Simulation summary

At the BEEF-vdW level, Zr substituting for Ti (14-fold site) in Ti5Si4 (P41212) (1 in 20) (remark: doubtful: it includes the strain energy of another functional's geometry) shows a ΔE$_{sub}$ of 0.50 eV. According to r²SCAN, InLuN$_{5}$Sc$_{2}$Y (No. 5) has a theoretical bandgap energy of 1.21 eV. At the PET-MAD-S 1.6 (machine-learned potential) level, AgS$_{3}$SeY$_{5}$ (No. 8) shows a heat of formation of -1.81 eV atom⁻¹. At the PBEsol level, silicon carbide (No. 8) shows a density of states N(E) averaged over approximately E$_{F}$ ± 0.2 eV of 0.148 states/eV per atom. At the optPBE-vdW level, the (001) facet of Cu$_{4}$MnSe$_{4}$ (No. 121) (16.7 Å film) (remark: doubtful: it includes the strain energy of another functional's geometry) shows a specific surface energy of 0.61 J/m^2. At the PBEsol level, the (110) facet of FePtSb$_{2}$Ti$_{2}$ (No. 122) (4.3 Å film) shows a specific surface energy of 1.66 J/m^2. At the mBEEF level, tungsten on the bismuth site in Bi$_{2}$GeTe$_{4}$ (No. 166) (1 in 8) shows a theoretical largest gap near E$_{F}$ of 0.270 eV and a theoretical energy gap between occupied and unoccupied states of 0.270 eV. When undoped Bi2GeTe4 (trigonal, R-3m) is measured, the band gap is 0.19 eV. At the GAM level, the (100) facet of PtSrZn (No. 129) (6.5 Å film) shows a work function of 3.26 eV.